Calculated properties

According to r2SCAN+rVV10, single Cr atom on freestanding pristine monolayer PtS$_2$ in the 1T phase (where it lands, in a periodic sheet of 48 atoms) has a HOMO energy relative to the vacuum level on the atom's side of -4.92 eV and a LUMO level, with the atom-side vacuum level as zero of -4.29 eV.
At the HSE06+rVV10 on r2SCAN+rVV10 geometries level, Nb adatom on free-standing 1H-MoS$_2$ monolayer with a MoS_6 vacancy, one Mo removed with all six nearest S (where it lands, in a periodic sheet of 74 atoms) shows a HOMO energy relative to the vacuum level on the atom's side of -6.10 eV and a LUMO level, with the atom-side vacuum level as zero of -5.56 eV.